DFT results

When ZrNi2Si2 in No. 139 (at 5 GPa) is calculated with PBEsol (remark: without LO-TO splitting), the highest Γ-point phonon frequency is 524 cm^-1.
We ran SevenNet-0 (machine-learned potential) on K2Li2TiS4 in C222 and found that its atomic volume is 24.8 Å³ per atom.
We ran PBEsol on Pt2Al3 in No. 164 and found that its frequency of the lowest Γ-point optical mode (negative values denote imaginary frequencies) is 111.0 cm^-1.
We ran rVV10 on PbCdTe2 in No. 156 and found that its cell length a is 4.501 Å, its c-axis lattice parameter is 16.21 Å, its D_calc is 6.713 g/cc and its average nearest-neighbor distance is 2.984 Å.
When Pd3In2 in No. 139 is calculated with SCAN+rVV10, the heat of formation is -0.53 eV atom⁻¹.
When Ni3Zn in No. 221 is calculated with r2SCAN (remark: without LO-TO splitting), the highest Γ-point phonon frequency is 283 cm^-1.
When stannite Cu2CdSiTe4 in No. 121 (+2% biaxial strain in the (110) plane) is calculated with HISS+SOC, the calculated energy gap is 1.23 eV.
When Y3Lu3Ru4In2 in No. 139 is calculated with PBEsol, the DOS within ~0.4 eV of EF is 0.525 states/eV per atom, the arithmetic mean of the Voigt and Reuss shear moduli is 46.34 GPa, the Hill Young's modulus EH is 120.1 GPa, the highest Gamma-point phonon wavenumber of the calculated cell is 200.8 cm^-1, the ΔE_mix vs. P4/mmm Y3Ru2In and P4/mmm Lu3Ru2In is 4.736 meV/atom and the Poisson's ratio (Voigt–Reuss–Hill average) is 0.296.
When ScBiO3 in Cc (+1.5% biaxial strain in the (100) plane) is calculated with r2SCAN (remark: without LO-TO splitting), the highest Γ-point phonon frequency is 648 cm^-1.
We ran PBEsol on RbNaAg2Se2 in No. 164 and found that its heat of formation is -0.62 eV atom⁻¹.
When In5Al2As5Sb2 in No. 160 is calculated with LDA (remark: doubtful: it includes the strain energy of another functional's geometry), the heat of formation is -0.19 eV atom⁻¹.
When SnZrS3Se in No. 8 is calculated with HSE06+D3(BJ), the calculated Eg^dir is 1.249 eV.
We ran r²SCAN-L on Ga2Se2Te in No. 109 (+1% uniaxial strain along [001]) and found that its calculated energy gap is 1.95 eV.
When Ti4C in Pm-3m is calculated with HSE06, the atomic volume is 14.9 Å³ per atom.
We ran r2SCAN on Sr2NaO2Br in No. 166 and found that its conduction-band effective mass is 0.60 m0.
When MgSe in P42/mnm is calculated with TASK, the calculated energy gap is 5.17 eV. Measurements on MgSe (zincblende, F-43m) find a band gap of 4.0 eV.